r2SCAN+rVV10 run on orthorhombic GdScO₃(001) on a cubic KMgF₃(110) substrate, coincidence cell 2 finished: interface separation energy = 2.18 J/m^2, minimum atom–atom distance between film and substrate = 2.01 angstrom, interface dipole = 0.153 eV
r2SCAN+rVV10 run on Pmc21 AlInN2(010) [wurtzite (10-10)] on F-43m BP(111)B finished: interface separation energy = 3.02 J/m^2, minimum atom–atom distance between film and substrate = 1.34 angstrom, interface dipole = -0.779 eV
r2SCAN+rVV10 run on hexagonal Zr₅Ge₃(10-10) on a hexagonal MoSe₂(0001) substrate (remark: this method failed a lab check: work of separation) finished: interface separation energy = 1.57 J/m^2
r2SCAN+rVV10 run on Pm-3m SrHg(110) on Fm-3m NiSi2(110) finished: interface separation energy = 2.21 J/m^2, minimum atom–atom distance between film and substrate = 2.85 angstrom, work function of SrHg minus that of NiSi₂ = -1.72 eV
r2SCAN+rVV10 run on orthorhombic SrSn(111) on a cubic TiN(100) substrate, coincidence cell 2 finished: interface separation energy = 0.836 J/m^2, minimum atom–atom distance between film and substrate = 2.76 angstrom, work function of SrSn minus that of TiN = 0.632 eV
r2SCAN+rVV10 run on Fd-3m YRh2(110) on F-43m CdTe(110) (remark: this method failed a lab check: work of separation) finished: interface separation energy = 1.84 J/m^2
r2SCAN+rVV10 run on orthorhombic Ru₂Si(100) on a cubic GaAs(110) substrate (remark: this method failed a lab check: work of separation) finished: interface separation energy = 3.04 J/m^2
r2SCAN+rVV10 run on monoclinic ZrTe₃(001) on an orthorhombic Cu₃Sn(001) substrate finished: interface separation energy = 0.618 J/m^2, minimum atom–atom distance between film and substrate = 2.81 angstrom, work function of ZrTe₃ minus that of Cu₃Sn = 0.341 eV
r2SCAN+rVV10 run on tetragonal MoSi₂(110) on an orthorhombic SrBi₂Ta₂O₉(100) substrate (remark: this method failed a lab check: work of separation) finished: interface separation energy = 1.73 J/m^2
r2SCAN+rVV10 run on R-3m NaInSe2(10-14) on P4/nmm PbClF(001) finished: interface separation energy = 0.581 J/m^2, minimum atom–atom distance between film and substrate = 2.67 angstrom, interface dipole = -0.417 eV
r2SCAN+rVV10 run on Cmcm NbB(001) on C2/m BiSe2(10-1) (remark: this method failed a lab check: work of separation) finished: interface separation energy = 2.48 J/m^2
r2SCAN+rVV10 run on cubic PbS(110) on a cubic LaAlO₃(110) substrate finished: interface separation energy = 0.657 J/m^2, minimum atom–atom distance between film and substrate = 2.34 angstrom, interface dipole = -0.580 eV
r2SCAN+rVV10 run on hexagonal Zn(0001) on a cubic NbO(100) substrate finished: interface separation energy = 2.55 J/m^2, minimum atom–atom distance between film and substrate = 2.67 angstrom, work function of Zn minus that of NbO = 1.24 eV
r2SCAN+rVV10 run on P63/mmc Ti2AlC(0001) on P4/nmm WO3(001) (remark: this method failed a lab check: work of separation) finished: interface separation energy = 3.60 J/m^2
r2SCAN+rVV10 run on P21/m NbSe3(10-1) on P42/nmc HfO2(100) (remark: this method failed a lab check: work of separation) finished: interface separation energy = 0.483 J/m^2
r2SCAN+rVV10 run on orthorhombic Sc₂Se₃(001) on a rhombohedral RbLaO₂(10-14) substrate finished: interface separation energy = 0.934 J/m^2, minimum atom–atom distance between film and substrate = 1.95 angstrom, interface dipole = 2.94 eV
r2SCAN+rVV10 run on orthorhombic Cu₂GeTe₃(101) on a monoclinic SrSiO₃(10-1) substrate (remark: this method failed a lab check: work of separation) finished: interface separation energy = 0.581 J/m^2
r2SCAN+rVV10 run on cubic CuCl(110) on a monoclinic Cu₂GeSe₃(010) substrate finished: interface separation energy = 0.644 J/m^2, minimum atom–atom distance between film and substrate = 2.31 angstrom, interface dipole = -0.244 eV
r2SCAN+rVV10 run on 3C-Ag(111) on a hexagonal Pt₂Ge(11-21) substrate finished: interface separation energy = 2.44 J/m^2, minimum atom–atom distance between film and substrate = 2.71 angstrom, work function of Ag minus that of Pt₂Ge = -0.633 eV
r2SCAN+rVV10 run on rhombohedral Sr₂NI(11-20) on a cubic SrTiO₃(100) substrate finished: interface separation energy = 1.70 J/m^2, minimum atom–atom distance between film and substrate = 1.76 angstrom, interface dipole = -1.27 eV
r2SCAN+rVV10 run on P63/mmc PtSn(10-11) on P4/mbm Ta3B2(100) finished: interface separation energy = 4.31 J/m^2, minimum atom–atom distance between film and substrate = 2.17 angstrom, work function of PtSn minus that of Ta₃B₂ = 1.31 eV
r2SCAN+rVV10 run on monoclinic Pd₅B₂(11-1) on a hexagonal MnSb(10-10) substrate finished: interface separation energy = 2.17 J/m^2, minimum atom–atom distance between film and substrate = 2.09 angstrom, work function of Pd₅B₂ minus that of MnSb = 0.201 eV
r2SCAN+rVV10 run on tetragonal MnF₂(100) on a trigonal SiO₂(01-11) substrate finished: interface separation energy = 0.661 J/m^2, minimum atom–atom distance between film and substrate = 1.62 angstrom, interface dipole = 0.394 eV
r2SCAN+rVV10 run on hexagonal Ti₂InN(0001) on a cubic BAs(110) substrate (remark: this method failed a lab check: work of separation) finished: interface separation energy = 3.56 J/m^2